Simulation summary

PBEsol+U predicts that ZnHgSTe (P3m1) (remark: doubtful: it includes the strain energy of another functional's geometry) has an alloy formation enthalpy from the P3m1 parent compounds Zn2STe and Hg2STe of -7.246 meV/atom.